DFT results

We ran PBEsol+DMFT on CuO (P42/mmc) (+4.5% shear strain between [001] and [100]) and found that its calculated band gap is 2.33 eV.